1. Ni2In (space group Fd-3m): LDA formation energy from the elements -0.1 eV atom⁻¹